crystal, system, theory, remark, result
bare tungsten(110), "reaction MoOF4 → MoOF3* + F* at a full inhibitor layer of acetic acid (bound by AcOH → C2H3O2* + ½ H2; 7.4 per nm²), 1.48 nm² cell, gas at 10 Pa", transition-state theory on r2SCAN+rVV10, "not checked against measurements; an unconfirmed saddle; each molecule is taken to wait as the bound ion; its electronic state is in doubt; the adsorbed precursor is ionized, so this holds only at about one per cell; the inhibitors move aside, over an unknown barrier; the top may be a constrained point on the way into the layer; with estimated vibrations", "Arrhenius activation energy of the reaction from the adsorbed state at 400 °C 1.99 eV; log₁₀ of the Arrhenius prefactor for the surface reaction starting from the adsorbed state, in s⁻¹, at 400 °C 10.6; base-10 logarithm of the unimolecular rate constant from the adsorbed state in s⁻¹ at 400 °C -4.3; log10 of the gross forward rate per site in s⁻¹ at 400 °C, not corrected for the reverse reaction -5.9"
amorphous Si3N4 with 4.3 NH2 and 4.3 NH per nm², "reaction N-H* + MoCl5 → N-MoCl4* + HCl at a full inhibitor layer of dichlorodimethylsilane (bound by SiMe2Cl2 + H* → SiC2H6Cl* + HCl; 2.6 per nm²), less one molecule per cell,, 1.16 nm² cell, gas at 10 Pa", transition-state theory on optB88-vdW//r2SCAN+rVV10, not checked against measurements; its edge-sharing tetrahedra may be unusually reactive; one patch of a glass that a learned potential made; the slab has a lower form; with estimated vibrations, Arrhenius activation energy of the reaction from the adsorbed state at 400 °C 1.15 eV; base-10 logarithm of the unimolecular rate constant from the adsorbed state in s⁻¹ at 400 °C 4.6; log10 of the back-reaction rate constant in s⁻¹ at 400 °C 5.1; log10 of the reactive sticking probability at 400 °C -4.8
amorphous SiO2 with 4.1 OH per nm², "reaction O-H* + HfCl4 → O-HfCl3* + HCl at a full inhibitor layer of (dimethylamino)trimethylsilane (bound by SiMe3(NMe2) + H* → SiC3H9* + C2H7N; 2.8 per nm²), 1.45 nm² cell, gas at 10 Pa", transition-state theory on optB88-vdW//r2SCAN+rVV10, not checked against measurements; one patch of a glass that a learned potential made; the slab has a lower form; with estimated vibrations, Arrhenius activation energy of the reaction from the adsorbed state at 250 °C 1.20 eV; base-10 logarithm of the unimolecular rate constant from the adsorbed state in s⁻¹ at 250 °C 0.0; log10 of the back-reaction rate constant in s⁻¹ at 250 °C 6.7; log10 of the reactive sticking probability at 250 °C -11.2
amorphous HfO2 surface with an OH density of 6.7 nm⁻², "reaction O-H* + Ru(tmm)(CO)3 → O-Ru(CO)3(tmm·H)* (Ru(tmm)(CO)3 = tricarbonyl(trimethylenemethane)ruthenium) at a full inhibitor layer of 3-hexyne (bound by hexyne + H* → C6H11*; 2.5 per nm²), 1.19 nm² cell, gas at 10 Pa", transition-state theory on optB88-vdW//r2SCAN+rVV10, not checked against measurements; one patch of a glass that a learned potential made; with estimated vibrations, "Arrhenius activation energy of the reaction from the adsorbed state at 250 °C 2.62 eV; base-10 logarithm of the unimolecular rate constant from the adsorbed state in s⁻¹ at 250 °C -13.4; log10 of the back-reaction rate constant in s⁻¹ at 250 °C 1.4; log10 of the gross forward rate per site in s⁻¹ at 250 °C, not corrected for the reverse reaction -20.3"